Computed values

crystal; case; theory; remark; result
gas-phase ligand exchange between HfCl4 and Si2H6 to form HfHCl3 and SiH3SiH2Cl; -; transition-state theory with Eckart tunneling on CCSD(T)//ωB97X-D3(BJ); "not checked against measurements; its basis overbinds saddles with such heavy atoms, so the barrier is probably too low"; "decadic logarithm of the reaction rate constant in cm³ per molecule per second at 100 °C in the high-pressure limit -30.9; decadic logarithm of the reaction rate constant in cm³ per molecule per second at 200 °C in the high-pressure limit -27.4; decadic logarithm of the reaction rate constant in cm³ per molecule per second at 300 °C in the high-pressure limit -25.1; decadic logarithm of the reaction rate constant in cm³ per molecule per second at 400 °C in the high-pressure limit -23.5"
gas-phase ligand exchange between ScBr3 and SiH2Cl2 to form ScBr2Cl and SiH2BrCl; -; transition-state theory with Eckart tunneling on CCSD(T)//ωB97X-D3(BJ); "not checked against measurements; its basis overbinds saddles with such heavy atoms, so the barrier is probably too low"; "decadic logarithm of the reaction rate constant in cm³ per molecule per second at 100 °C in the high-pressure limit -16.6; decadic logarithm of the reaction rate constant in cm³ per molecule per second at 200 °C in the high-pressure limit -16.2; decadic logarithm of the reaction rate constant in cm³ per molecule per second at 300 °C in the high-pressure limit -15.9; decadic logarithm of the reaction rate constant in cm³ per molecule per second at 400 °C in the high-pressure limit -15.7"
the gas-phase ligand exchange Ru(EtCp)(dmpd) + AlH3 → RuH(EtCp) + AlH2(dmpd); dmpd: 2,4-dimethylpentadienyl; transition-state theory with Eckart tunneling on r²SCAN-D4//ωB97X-D3(BJ); "not checked against measurements; in ωB97M-V at 300 °C it's limited by the products' separation, so only an upper bound; one step's saddle wasn't found in DFT"; "decadic logarithm of the reaction rate constant in cm³ per molecule per second at 100 °C in the high-pressure limit -37.5; decadic logarithm of the reaction rate constant in cm³ per molecule per second at 200 °C in the high-pressure limit -30.8; decadic logarithm of the reaction rate constant in cm³ per molecule per second at 300 °C in the high-pressure limit -26.4; decadic logarithm of the reaction rate constant in cm³ per molecule per second at 400 °C in the high-pressure limit -23.3"
O-transfer channel of the gas-phase MoO2F2 + CO reaction leading to MoOF2 + CO2; -; transition-state theory with Eckart tunneling on CCSD(T)//ωB97X-D3(BJ); "the same calculation in ωB97M-V missed its lab check on rates; needs a change of spin, so may be far slower; its basis overbinds saddles with such heavy atoms, so the barrier is probably too low"; "common logarithm of the limiting high-pressure second-order rate constant in cm³/(molecule·s) at 100 °C via the singlet pathway -32.2; common logarithm of the limiting high-pressure second-order rate constant in cm³/(molecule·s) at 200 °C via the singlet pathway -28.2; common logarithm of the limiting high-pressure second-order rate constant in cm³/(molecule·s) at 300 °C via the singlet pathway -25.6; common logarithm of the limiting high-pressure second-order rate constant in cm³/(molecule·s) at 400 °C via the singlet pathway -23.7"
gas-phase ligand exchange between NbCl5 and SiH(CH3)3 to form NbHCl4 and SiCl(CH3)3; -; transition-state theory with Eckart tunneling on ωB97M-V//ωB97X-D3(BJ); not checked against measurements; "decadic logarithm of the reaction rate constant in cm³ per molecule per second at 100 °C in the high-pressure limit -20.7; decadic logarithm of the reaction rate constant in cm³ per molecule per second at 200 °C in the high-pressure limit -19.5; decadic logarithm of the reaction rate constant in cm³ per molecule per second at 300 °C in the high-pressure limit -18.6; decadic logarithm of the reaction rate constant in cm³ per molecule per second at 400 °C in the high-pressure limit -18.0"
the gas-phase protolysis Rh(CH2CHCHCH2)Cp + N2H4 → Rh(CH2CHCHCH2)(NH2NH) + CpH; -; transition-state theory with Eckart tunneling on PBE0-D3(BJ)//ωB97X-D3(BJ); the same calculation in ωB97M-V missed its lab check on rates; "decadic logarithm of the reaction rate constant in cm³ per molecule per second at 100 °C in the high-pressure limit -33.4; decadic logarithm of the reaction rate constant in cm³ per molecule per second at 200 °C in the high-pressure limit -29.5; decadic logarithm of the reaction rate constant in cm³ per molecule per second at 300 °C in the high-pressure limit -26.9; decadic logarithm of the reaction rate constant in cm³ per molecule per second at 400 °C in the high-pressure limit -25.1"
the gas-phase oxidative addition Ir(C2H4)Cp + NH3 → IrH(C2H4)(NH2)Cp; -; transition-state theory with Eckart tunneling on ωB97M-V//ωB97X-D3(BJ); "this method missed its lab check on rates; overstated, as the saddle lies below the reactants; may be far slower at low pressure"; "decadic logarithm of the reaction rate constant in cm³ per molecule per second at 100 °C in the high-pressure limit -13.6; decadic logarithm of the reaction rate constant in cm³ per molecule per second at 200 °C in the high-pressure limit -13.6; decadic logarithm of the reaction rate constant in cm³ per molecule per second at 300 °C in the high-pressure limit -13.5; decadic logarithm of the reaction rate constant in cm³ per molecule per second at 400 °C in the high-pressure limit -13.5"
vapor-phase oxidative addition (OA) step Ru(CO)3 + N2H4 → Ru(NH2)2(CO)3; -; transition-state theory with Eckart tunneling on PW6B95-D3(BJ)//ωB97X-D3(BJ); "the same calculation in ωB97M-V missed its lab check on rates; spin-contaminated; a lower saddle may exist; may be far slower at low pressure"; "decadic logarithm of the reaction rate constant in cm³ per molecule per second at 100 °C in the high-pressure limit -14.6; decadic logarithm of the reaction rate constant in cm³ per molecule per second at 200 °C in the high-pressure limit -14.7; decadic logarithm of the reaction rate constant in cm³ per molecule per second at 300 °C in the high-pressure limit -14.6; decadic logarithm of the reaction rate constant in cm³ per molecule per second at 400 °C in the high-pressure limit -14.6"
gas-phase reaction C6H5NH2 + Si(NH2)(OSiH3)3 → NH3 + Si(OSiH3)3(NHC6H5); "second reactant: a molecular model of an amino group on oxide; surface modeled: silicon oxynitride"; transition-state theory with Eckart tunneling on PW6B95-D3(BJ)//ωB97X-D3(BJ); not checked against measurements; "decadic logarithm of the reaction rate constant in cm³ per molecule per second at 100 °C in the high-pressure limit -33.2; decadic logarithm of the reaction rate constant in cm³ per molecule per second at 200 °C in the high-pressure limit -30.1; decadic logarithm of the reaction rate constant in cm³ per molecule per second at 300 °C in the high-pressure limit -28.0; decadic logarithm of the reaction rate constant in cm³ per molecule per second at 400 °C in the high-pressure limit -26.4"
the gas-phase ligand exchange Ir(acac)(CO)2 + SiH2Cl2 → IrCl(CO)2 + SiH2ClOC(CH3)(CHC(CH3)(O)); acac: acetylacetonate; transition-state theory with Eckart tunneling on ωB97M-V//ωB97X-D3(BJ); not checked against measurements; "decadic logarithm of the reaction rate constant in cm³ per molecule per second at 100 °C in the high-pressure limit -26.9; decadic logarithm of the reaction rate constant in cm³ per molecule per second at 200 °C in the high-pressure limit -24.4; decadic logarithm of the reaction rate constant in cm³ per molecule per second at 300 °C in the high-pressure limit -22.8; decadic logarithm of the reaction rate constant in cm³ per molecule per second at 400 °C in the high-pressure limit -21.6"
the gas-phase ligand exchange BBr3 + Zn(C2H5)2 → BBr2CH2CH3 + Zn(C2H5)Br; -; transition-state theory with Eckart tunneling on r²SCAN-D4//ωB97X-D3(BJ); not checked against measurements; "decadic logarithm of the reaction rate constant in cm³ per molecule per second at 100 °C in the high-pressure limit -16.3; decadic logarithm of the reaction rate constant in cm³ per molecule per second at 200 °C in the high-pressure limit -16.2; decadic logarithm of the reaction rate constant in cm³ per molecule per second at 300 °C in the high-pressure limit -16.0; decadic logarithm of the reaction rate constant in cm³ per molecule per second at 400 °C in the high-pressure limit -15.9"
gas-phase reaction Mo(CO)5 + Si(OH)(NH2)3 → MoH(OSi(NH2)3)(CO)5; "second reactant: a molecular model of a silanol on nitride; surface modeled: silicon nitride"; transition-state theory with Eckart tunneling on ωB97M-V//ωB97X-D3(BJ); "not checked against measurements; the pair has a much lower bound form, so the molecule may stay on the site instead"; "decadic logarithm of the reaction rate constant in cm³ per molecule per second at 100 °C in the high-pressure limit -26.1; decadic logarithm of the reaction rate constant in cm³ per molecule per second at 200 °C in the high-pressure limit -23.9; decadic logarithm of the reaction rate constant in cm³ per molecule per second at 300 °C in the high-pressure limit -22.4; decadic logarithm of the reaction rate constant in cm³ per molecule per second at 400 °C in the high-pressure limit -21.4"
gas-phase ligand exchange between GaF3 and AlH3 to form GaHF2 and AlH2F; -; transition-state theory with Eckart tunneling on r²SCAN-D4//ωB97X-D3(BJ); "not checked against measurements; in ωB97M-V at 300 °C it's limited by collisions, so only an upper bound; overstated, as the saddle lies below the reactants; the pair may be trapped as a complex"; "decadic logarithm of the reaction rate constant in cm³ per molecule per second at 100 °C in the high-pressure limit -9.3; decadic logarithm of the reaction rate constant in cm³ per molecule per second at 200 °C in the high-pressure limit -9.3; decadic logarithm of the reaction rate constant in cm³ per molecule per second at 300 °C in the high-pressure limit -9.3; decadic logarithm of the reaction rate constant in cm³ per molecule per second at 400 °C in the high-pressure limit -9.2"
gas-phase silylation Ta((CH3)3CN)(N(CH3)2)3 + Si2H6 → Ta((CH3)3CN)(N(CH3)2)2(SiH3) + SiH3N(CH3)2; -; transition-state theory with Eckart tunneling on PBE0-D3(BJ)//ωB97X-D3(BJ); not checked against measurements; "decadic logarithm of the reaction rate constant in cm³ per molecule per second at 100 °C in the high-pressure limit -23.3; decadic logarithm of the reaction rate constant in cm³ per molecule per second at 200 °C in the high-pressure limit -21.8; decadic logarithm of the reaction rate constant in cm³ per molecule per second at 300 °C in the high-pressure limit -20.7; decadic logarithm of the reaction rate constant in cm³ per molecule per second at 400 °C in the high-pressure limit -20.0"
gas-phase reaction HfCpCl3 + cyclo[NHSiH2NHSiH2] → Hf(cyclo[NSiH2NHSiH2])Cl3 + CpH; "second reactant: a molecular model of a silazane ring of two Si; surface modeled: silicon nitride"; transition-state theory with Eckart tunneling on r²SCAN-D4//ωB97X-D3(BJ); "not checked against measurements; a structure keeps a stray imaginary mode"; "decadic logarithm of the reaction rate constant in cm³ per molecule per second at 100 °C in the high-pressure limit -28.6; decadic logarithm of the reaction rate constant in cm³ per molecule per second at 200 °C in the high-pressure limit -26.0; decadic logarithm of the reaction rate constant in cm³ per molecule per second at 300 °C in the high-pressure limit -24.2; decadic logarithm of the reaction rate constant in cm³ per molecule per second at 400 °C in the high-pressure limit -22.9"
gas-phase ligand exchange SiH3N(CH3)2 + AlH(CH3)2 → SiH4 + Al(N(CH3)2)(CH3)2; -; transition-state theory with Eckart tunneling on CCSD(T)//ωB97X-D3(BJ); "not checked against measurements; overstated, as the saddle lies below the reactants"; "decadic logarithm of the reaction rate constant in cm³ per molecule per second at 100 °C in the high-pressure limit -10.4; decadic logarithm of the reaction rate constant in cm³ per molecule per second at 200 °C in the high-pressure limit -11.5; decadic logarithm of the reaction rate constant in cm³ per molecule per second at 300 °C in the high-pressure limit -12.3; decadic logarithm of the reaction rate constant in cm³ per molecule per second at 400 °C in the high-pressure limit -12.7"
gas-phase reaction H2O + Si(CH3)(OSiH3)3 → CH4 + Si(OH)(OSiH3)3; "second reactant: a molecular model of a methyl; surface modeled: a low-k organosilicate"; transition-state theory with Eckart tunneling on CCSD(T)//ωB97X-D3(BJ); not checked against measurements; "decadic logarithm of the reaction rate constant in cm³ per molecule per second at 100 °C in the high-pressure limit -40.1; decadic logarithm of the reaction rate constant in cm³ per molecule per second at 200 °C in the high-pressure limit -34.7; decadic logarithm of the reaction rate constant in cm³ per molecule per second at 300 °C in the high-pressure limit -31.1; decadic logarithm of the reaction rate constant in cm³ per molecule per second at 400 °C in the high-pressure limit -28.5"
gas-phase addition pathway from MoOCl3 + H2O to Mo(OH)2Cl3; -; transition-state theory with Eckart tunneling on r²SCAN-D4//ωB97X-D3(BJ); "not checked against measurements; may be far slower at low pressure"; "decadic logarithm of the reaction rate constant in cm³ per molecule per second at 100 °C in the high-pressure limit -21.9; decadic logarithm of the reaction rate constant in cm³ per molecule per second at 200 °C in the high-pressure limit -20.3; decadic logarithm of the reaction rate constant in cm³ per molecule per second at 300 °C in the high-pressure limit -19.2; decadic logarithm of the reaction rate constant in cm³ per molecule per second at 400 °C in the high-pressure limit -18.4"
homogeneous gas reaction AlCl3 + CH3 → AlCl2 + CH3Cl (abstraction route); -; transition-state theory with Eckart tunneling on CCSD(T)//ωB97X-D3(BJ); this method's rates of abstraction were about tenfold off measurements; "decadic logarithm of the reaction rate constant in cm³ per molecule per second at 100 °C in the high-pressure limit -31.8; decadic logarithm of the reaction rate constant in cm³ per molecule per second at 200 °C in the high-pressure limit -27.7; decadic logarithm of the reaction rate constant in cm³ per molecule per second at 300 °C in the high-pressure limit -25.1; decadic logarithm of the reaction rate constant in cm³ per molecule per second at 400 °C in the high-pressure limit -23.2"
protonolysis reaction SiF4(g) + N2H4(g) → SiF3NHNH2(g) + HF(g); -; transition-state theory with Eckart tunneling on PBE0-D3(BJ)//ωB97X-D3(BJ); the same calculation in ωB97M-V missed its lab check on rates; "decadic logarithm of the reaction rate constant in cm³ per molecule per second at 100 °C in the high-pressure limit -26.8; decadic logarithm of the reaction rate constant in cm³ per molecule per second at 200 °C in the high-pressure limit -24.0; decadic logarithm of the reaction rate constant in cm³ per molecule per second at 300 °C in the high-pressure limit -22.1; decadic logarithm of the reaction rate constant in cm³ per molecule per second at 400 °C in the high-pressure limit -20.7"
gas-phase ligand exchange between SiHCl3 and BH3 to form SiH2Cl2 and BH2Cl; -; transition-state theory with Eckart tunneling on CCSD(T)//ωB97X-D3(BJ); not checked against measurements; "decadic logarithm of the reaction rate constant in cm³ per molecule per second at 100 °C in the high-pressure limit -22.6; decadic logarithm of the reaction rate constant in cm³ per molecule per second at 200 °C in the high-pressure limit -20.6; decadic logarithm of the reaction rate constant in cm³ per molecule per second at 300 °C in the high-pressure limit -19.3; decadic logarithm of the reaction rate constant in cm³ per molecule per second at 400 °C in the high-pressure limit -18.3"
gas-phase ligand exchange between ZrCl4 and Si2H6 to form ZrHCl3 and SiH3SiH2Cl; -; transition-state theory with Eckart tunneling on ωB97M-V//ωB97X-D3(BJ); not checked against measurements; "decadic logarithm of the reaction rate constant in cm³ per molecule per second at 100 °C in the high-pressure limit -30.2; decadic logarithm of the reaction rate constant in cm³ per molecule per second at 200 °C in the high-pressure limit -26.8; decadic logarithm of the reaction rate constant in cm³ per molecule per second at 300 °C in the high-pressure limit -24.6; decadic logarithm of the reaction rate constant in cm³ per molecule per second at 400 °C in the high-pressure limit -23.0"
the gas-phase reaction Hf(MeCp)2(CH3)2 + cyclo[OSiH2OSiH2OSiH2] → Hf(OSiH2OSiH2OSiH2CH3)(MeCp)2(CH3); "second reactant: a molecular model of a siloxane ring of three Si; surface modeled: silica"; transition-state theory with Eckart tunneling on PW6B95-D3(BJ)//ωB97X-D3(BJ); not checked against measurements; "decadic logarithm of the reaction rate constant in cm³ per molecule per second at 100 °C in the high-pressure limit -24.8; decadic logarithm of the reaction rate constant in cm³ per molecule per second at 200 °C in the high-pressure limit -23.2; decadic logarithm of the reaction rate constant in cm³ per molecule per second at 300 °C in the high-pressure limit -22.2; decadic logarithm of the reaction rate constant in cm³ per molecule per second at 400 °C in the high-pressure limit -21.4"
gas-phase reaction HF + SiH3OSiOSiH3 → SiHF(OSiH3)2; "second reactant: a molecular model of a twofold Si, which is a silylene; surface modeled: silica"; transition-state theory with Eckart tunneling on PBE0-D3(BJ)//ωB97X-D3(BJ); not checked against measurements; "decadic logarithm of the reaction rate constant in cm³ per molecule per second at 100 °C in the high-pressure limit -20.0; decadic logarithm of the reaction rate constant in cm³ per molecule per second at 200 °C in the high-pressure limit -18.6; decadic logarithm of the reaction rate constant in cm³ per molecule per second at 300 °C in the high-pressure limit -17.6; decadic logarithm of the reaction rate constant in cm³ per molecule per second at 400 °C in the high-pressure limit -16.9"